Compound & Space group & Theory & Remark & Highest zone-center phonon frequency [cm-1] \\
\hline
SrIrO$_4$ & C2/c, #15 & DFT (r2SCAN) & has imaginary modes; without LO-TO splitting & 779 \\
MnSbO4 & Cmmm & r2SCAN+U & without LO-TO splitting & 751 \\